Computed values

formula	system	functional	result
second intermediate in the aqueous cleavage of the W-O bond of WO2(OH)-OWO2OH (a cluster model of WO3) by Cl⁻	3 further explicit waters, etchant at 1 mol/L, a path on which the metal first binds the new group; at this point: with the bond whole and a new group other than water on the metal	ωB97M-V/SMD//B3LYP-D4	Wiberg index of the scissile W–O bond to the leaving group 0.21; IAO net charge q(W) of the central atom 1.95 e; IAO atomic charge on the departing O atom -0.82 e; Wiberg bond order of the new W–Cl bond 0.58
reaction intermediate for cleavage of the W–O bond in WO2(OH)-OWO2OH (WO3 cluster model) by HF in aqueous solution	3 further explicit waters, etchant at 1 mol/L, a path on which the metal first binds the new group; at this point: with the bond whole and a new group other than water on the metal	ωB97M-V/SMD//B3LYP-D4	Wiberg index of the scissile W–O bond to the leaving group 0.65; IAO net charge q(W) of the central atom 2.10 e; IAO atomic charge on the departing O atom -0.81 e; Wiberg bond order of the new W–F bond 0.60
first transition state in the aqueous cleavage of the W-O bond of WO2(OH)-OWO2OH (a cluster model of WO3) by two HF	3 further explicit waters, etchant at 1 mol/L, its parts already together, a path on which the metal first binds the new group; at this point: W-F forms	ωB97M-V/SMD//B3LYP-D4	Wiberg index of the scissile W–O bond to the leaving group 0.97; IAO net charge q(W) of the central atom 2.14 e; IAO atomic charge on the departing O atom -0.81 e; forming-bond W–F Wiberg index 0.05
third TS in the W-O bond-breaking reaction between HF2⁻(aq) and the WO3 model cluster WO2(OH)-OWO2OH	3 further explicit waters, etchant at 1 mol/L, a path on which the metal first binds the new group; at this point: W-O breaks	ωB97M-V/SMD//B3LYP-D4	Wiberg index of the scissile W–O bond to the leaving group 0.05; IAO net charge q(W) of the central atom 2.16 e; IAO atomic charge on the departing O atom -0.81 e
first transition state in the aqueous cleavage of the W-O bond of WO2(OH)-OWO2OH (a cluster model of WO3) by NH2OH (by its O)	3 further explicit waters, etchant at 1 mol/L, a path on which the metal first binds the new group; at this point: W-O forms and H transfer	ωB97M-V/SMD//B3LYP-D4	Wiberg index of the scissile W–O bond to the leaving group 0.88; IAO net charge q(W) of the central atom 2.07 e; IAO atomic charge on the departing O atom -0.83 e
reaction intermediate for cleavage of the W–O bond in WO2(OH)-OWO2OH (WO3 cluster model) by HBr in aqueous solution	3 further explicit waters, etchant at 1 mol/L, its parts already together, a path on which the metal first binds the new group; at this point: with the bond whole and a new group other than water on the metal	ωB97M-V/SMD//B3LYP-D4	Wiberg index of the scissile W–O bond to the leaving group 0.25; IAO net charge q(W) of the central atom 1.92 e; IAO atomic charge on the departing O atom -0.83 e; Wiberg bond order of the new W–Br bond 0.61
first intermediate of W–O bond scission in WO2(OH)-OWO2OH (WO3 cluster model) by H2SO4 in water	3 further explicit waters, etchant at 1 mol/L, its parts already together, a path on which the metal first binds the new group; at this point: with the bond whole and a new group other than water on the metal	ωB97M-V/SMD//B3LYP-D4	Wiberg index of the scissile W–O bond to the leaving group 0.73; IAO net charge q(W) of the central atom 2.05 e; IAO atomic charge on the departing O atom -0.79 e